First-principles data

* diamond-cubic Ge in Fd-3m, substitutional Cd, at the measured lattice, charge 0, spin 1, about C3v symmetry, nucleus: Ge with 4 Ge at 2.44 to 2.46 Å, 2.44 Å from the atom with the most spin, mean of 6 alike: DD-PBE0 on HSE06 geometries (remark: probably depends on the cell's size; sensitive to the k-mesh) atomic spin population (Voronoi partitioning) 0.032 electrons
* hydroxylated (010) surface of β-Ga2O3 with OH densities of 5.8 nm⁻² (terminal) and 5.8 nm⁻² (bridging), Ga atom (in CH3Ga; bonded to C, and to 4 O of the surface) of the adsorbed product of the step O-H* + O-GaMe2* → (O)2GaMe* + CH4 (earlier: GaMe3 binds at O-H and loses Me as CH4), coverage 0.73 per nm²: r2SCAN ΔSCF on r2SCAN+rVV10 geometries (remark: its lab check passed, but had no case like this; its calibration, in a metal, may not carry over; the product may have lower forms) Ga 2p3/2 core-level binding energy (CLBE, from the surface's pre-adsorption vacuum level, aligned to one measured peak) 1122.15 eV
* non-crystalline Al2O3 carrying 7.2 OH per nm² of surface, surface O atom (bonded to H and 2 Al; donating an H bond to O; 2.5 Å below the adsorbate-free surface's top heavy atom) beside the adsorbed product of the step O-H* + TiCl4 → O-TiCl3* + HCl, coverage 0.90 per nm²: r2SCAN ΔSCF on r2SCAN+rVV10 geometries (remark: its lab check passed, but had no case like this; one small patch, and a learned potential made the glass; the surface is metastable, as it has a lower form; the product may have lower forms) O 1s core-level binding energy (CLBE, from the surface's pre-adsorption vacuum level, aligned to one measured peak) 537.69 eV, ΔBE(O 1s) vs. the substrate peak 1.65 eV, initial-state part of BE(O 1s) − BE(substrate O 1s) 1.20 eV, O 1s XPS shift due to final-state effects, measured from the substrate's own peak 0.45 eV
* parallel bilayer of CdI2-type ZnBr2 on GaSe in AbbA BcA stacking, sites lettered from the bottom, anions in capitals, strained to a common lattice: HSE06 on r2SCAN+rVV10 geometries (remark: not checked against measurements) VBM energy at 0.21 of the way from Γ to K, with the vacuum level above the slab set to zero -6.236 eV, share of the VBM partial charge density in layer 1 from the bottom 96 %, share of the VBM partial charge density in layer 2 from the bottom 4 %, vacuum-aligned CBM at M (top-side vacuum reference) -3.318 eV, layer-resolved CBM weight (layer 1, numbered bottom to top) 69 %, layer-resolved CBM weight (layer 2, numbered bottom to top) 31 %
* initially bare Si(111), with adatoms and rest atoms (2×2), then modified (added H: 2.6 per nm²), recoil ejection of SiH from the surface, kick along the outward normal to the group SiH as a whole, which has 3 Si-Si bonds to the surface and whose Si lies 2.86 Å below the highest atom, 1.54 nm² cell at 0 K, one trajectory after a recoil of 8.937 eV: r2SCAN molecular dynamics z(107.41 fs) − z(0) for SiH 3.51 Å
* (-111)-oriented monoclinic HfO2 after surface hydroxylation (2.3 × 10¹⁴ terminal and 2.3 × 10¹⁴ bridging OH groups/cm²), C atom (in C5H5Co; bonded to H, 2 C and Co; one of 5 alike) of the adsorbed product of the step O-H* + CoCp2 → O-Co(C5H5)* + CpH, coverage 0.76 per nm²: HSE06 ΔSCF on r2SCAN+rVV10 geometries (remark: not checked against measurements; the product may have lower forms; less sure, as electrons probably drifted into a level that the hole pulls down; functionals disagree widely) ΔEB(C 1s) relative to C bound to 4 H in CH4(g) -1.47 eV
* a-In–Ga–Zn–O with cation ratio In:Ga:Zn = 1:2:1, Ga atom (bonded to 5 O at 1.83 to 2.08 Å), defect-free, quenched sample 6: HSE06 on r2SCAN geometries (remark: such values missed their lab check; a learned potential made the glass) ⁷¹Ga quadrupolar coupling constant C_Q -20.1 MHz
* Hf1 O4 Zr1 in Pc, Y–N complex (Y_{Hf}–N_{O}), polar orthorhombic phase, Hf and Zr in alternate (001) planes, charge 0, on the O site with 2 Zr at 2.04 to 2.16 Å and 1 Hf at 2.13 Å, atom: Zr with 6 O at 2.06 to 2.25 Å and 1 N at 2.15 Å, 2.2 Å from the defect: r2SCAN net Bader charge on Zr in the ground state 2.59 e, Bader charge difference Δq of Zr (defective minus pristine crystal) -0.08 e
* hexagonal BN, N–Be complex (N_{B}–Be_{B}), at the measured lattice, charge 0, spin 1/2, about Cs symmetry, nucleus: N with 3 N at 1.34 to 1.40 Å, part of the defect and with the most spin: r2SCAN on HSE06 geometries ¹⁴N nuclear quadrupole coupling constant -5.97 MHz, atomic spin population (Voronoi partitioning) 0.437 electrons
* initially bare β-Si3N4(10-10), after adsorbing 13.6 H per nm², 1.32 nm² cell: r2SCAN+rVV10 (remark: a rebuilt layer, which a real surface needn't reach; from a provisional projection) mean ICOHP of the intact N–Si back bonds before modification, for surface N bonded to 1 H of the added atoms -10.08 eV, ICOHP_avg,after of retained N–Si back bonds for surface N coordinated by 1 added H -8.38 eV
* Pt adatom on freestanding monolayer 1T-SnSe2: rev-vdW-DF2 (remark: the adatom has sunk in, nearly as a split interstitial; not checked against measurements) formation energy for charge state q = 0, with μ_Pt from face-centered cubic Pt 0.39 eV
* Te1 Zn1 in F-43m, Si incorporated on the Zn sublattice, neutral, Si relaxed off the site, like an interstitial beside a vacancy: r2SCAN Si displacement from the ideal lattice site 1.78 Å
* cubic diamond (C), substitutional Re, net spin 1 μB at charge 0 and 0 μB at charge -1: DD-r2SCAN E(0/−1) - E_VBM 3.37 eV, E_CBM - E(0/−1) 2.22 eV
* amorphous indium-zinc oxide (1:2 In:Zn), Zn atom (bonded to 4 O at 1.93 to 2.03 Å), defect-free, quenched sample 3: r2SCAN (remark: such values missed their lab check; a learned potential made the glass) ⁶⁷Zn quadrupole coupling constant (C_Q) 25.1 MHz, asymmetry ηQ of the quadrupole coupling tensor 0.52
* W(C5H4tBu)2Cl2(s), molecular crystal, space group P21, hypothetical packing copied from the Mo analogue: r2SCAN-D4//rev-vdW-DF2 (remark: the same calculation in rev-vdW-DF2 missed its lab check on differences between like compounds; melting and decomposition are ignored; this method overstates metal-organics' vapor pressures, on average over tenfold) log10 of the vapor pressure in Pa at 25 °C -5.5, log10 of the vapor pressure in Pa at 200 °C 2.6, log10 of the vapor pressure in Pa at 250 °C 3.9, log10 of the vapor pressure in Pa at 300 °C 4.9, T_sub at a vapor pressure of 1 Torr 457 K
* oxygen vacancy with an added hydrogen atom near the interface of amorphous HfO2 deposited on monolayer WS2, 1.1 Å into the amorphous HfO2 from interface 1: HISS (remark: one site in one model; one charge is only metastable; the passivant doesn't stay bonded at the defect; includes a wider rearrangement of the stack; the same calculation in HSE06 missed its lab check) thermodynamic charge transition level ε(+3/+2) relative to the valence band maximum of monolayer WS2 3.99 eV